Simulation summary

Compound  Space group  Case  Method  Remark  Result
wurtzite AlN  P63mc  Mg on Al's site next to interstitial H, charge -1, spin 1/2, about Cs symmetry, nucleus: Al with 4 N at 1.84 to 1.91 Å, 3.9 Å from the atom with the most spin, mean of 2 alike  DFT-HSE06  this charge is never the stable one; the isotropic part lacks core polarization  a_iso(²⁷Al) 41.8 MHz; axial part b of the aluminum-27 hyperfine interaction (A∥ = A_iso + 2b) 3.84 MHz
the transition state of the gas-phase abstraction SiH2Cl2 + Br → SiHCl2 + HBr  -  doublet path  ωB97X-D3(BJ)  -  modulus of the imaginary frequency ω‡ 54 cm⁻¹; sum of Hirshfeld charges on the atoms of the first reactant 0.09 e; Nα − Nβ on the first reactant fragment 0.95
c-In2O3  -  Hf substituting for In neighboring F in an interstitial position (Hf_In–F_i), charge 0, on the In site with 6 O at 2.13 to 2.23 Å, atom: F with 1 Hf at 2.10 Å, 2 In at 2.21 to 2.27 Å and 6 O at 2.35 to 2.69 Å, part of the defect  PBEsol ΔSCF on r2SCAN geometries  such values missed their lab check, which had only other elements  F 1s XPS chemical shift vs. F on the O site (q = +1) -1.03 eV
fourth transition state in the aqueous cleavage of the Ti-N bond of TiF3-NHTi(OH)3 (a cluster model of the oxidised surface of a nitride of Ti) by H2O2 (keeping its O-O bond)  -  3 further explicit waters, etchant at 1 mol/L, a path on which the metal first binds the new group; at this point: Ti-N breaks  ωB97M-V/SMD//B3LYP-D4  -  WBI of the Ti–N bond to the leaving group 0.10; partial charge on the central Ti from IAO population analysis 1.53 e; IAO charge on the leaving N -0.88 e
diffusion of the pair of substitutional Cl and a vacancy on Al sites along the Σ3 (112)[1-10] symmetric tilt grain boundary in CsCl-type IrAl  -  -  DFT-r2SCAN  not checked against measurements  energy barrier to migration along [1-10] 2.57 eV; energy barrier to migration along [11-1] 3.46 eV; lowest activation energy for migration along the boundary minus that in the bulk 0.10 eV; migration barrier in the easiest direction minus the bulk's, plus the segregation energy -0.33 eV
the reaction Si2H6* → 2 SiH3* on Rh(211) precovered with 1.7 acac per nm²  -  1.78 nm² cell, acac: acetylacetonate  r2SCAN+rVV10//rev-vdW-DF2  not checked against measurements; it may split as it lands; an adsorbed state may be short-lived; the slab's lower magnetic state isn't used  reaction energy for separately adsorbed reactants and products -5.48 eV
gaseous C3H9B3Cl9N3Si3 (SMILES Cl[Si](Cl)(Cl)CB1NB(C[Si](Cl)(Cl)Cl)NB(C[Si](Cl)(Cl)Cl)N1)  -  from the crystal with space group R3c, 2 formula units per primitive cell  rev-vdW-DF2  -  total dipole moment μ_tot 4.85 D; lowest harmonic wavenumber 13 cm⁻¹; mean Si-Cl bond length 2.055 Å; mean B-N bond length 1.434 Å; mean B-C bond length 1.584 Å; mean Si-C bond length 1.855 Å
bilayer with PtSe2 below and ZrSSe above, AbC BaC stacking, ZrSSe layered Se-Zr-S from the bottom  -  stacking listed bottom to top, anions in uppercase, layers strained to a common in-plane lattice constant  rev-vdW-DF2  not checked against measurements; sensitive to the choice of valence shells  stacking energy with respect to AbC AcB -17.00 meV per unit cell; van der Waals gap (distance between facing atomic planes) 2.981 Å